Calculated properties

Task: estimate the r2SCAN+rVV10 in VASP result for SiMe3(OMe) adsorbed on dried amorphous SiO2, with strained, exposed Si and 1.4 free OH per nm² (coverage 0.69 × 10¹⁴ cm⁻², molecular state) (remark: this method missed its lab check; one small patch, and a learned potential made the glass; the surface is metastable, as it has a lower form).
Answer: adsorption energy (negative if bound) -1.55 eV